r2SCAN+D4 predicts that CuSeO₄ (copper selenate) (P1̄, No. 2) has a calculated maximum bandgap in the neighbourhood of the Fermi energy of 1.447 eV and a calculated gap between the highest occupied and lowest unoccupied levels of 1.447 eV.

LDA predicts that Br replacing Te (Br_{Te}) (site 6 of 7) in VMo₃SeTe₇ (P3m1, No. 156) (1 in 21) (remark: doubtful: the moment doesn't fit the electron count, so bands are partly filled on this k-mesh) has a total spin moment ms of the cell of 1.811 μB and a maximum local spin moment of 0.680 μB.

HSE06 gives Bi₂CuO₄ (copper bismuth oxide) (I4/mmm, No. 139) an electronic density of states near the Fermi level (within about 0.2 eV) of 0.084 states/eV per atom.

DSH gives HgSe (Pnma) a calculated band-gap energy of 1.88 eV. Measurements on HgSe (F-43m) find a band gap of 0.0 eV (zero-gap material).

PBEsol gives Lu₂C₃N₆ (R32, No. 155) a calculated band-gap energy of 3.60 eV.

r²SCAN gives O replacing S (OS) (site 1 of 3) in wurtz-stannite CdAg₂SiS₄ (1 in 16) a cell parameter a of 7.604 angstrom, a cell length b of 6.978 angstrom, a unit-cell edge length c of 6.541 angstrom, a mean separation between the doped site and its nearest neighbour (NN) of 1.623 angstrom and a lattice volume change on a per-atom basis of -2.504 %.

r²SCAN gives a (010)-oriented surface of TiNb₂C₃ (C2/m, No. 12) (4.7 Å film) a γ_surf of 3.54 J m-2.

r²SCAN gives Hf replacing Lu (HfLu) in M'-lutetium tantalate (1 in 4) a substitutional energy of 2.16 eV.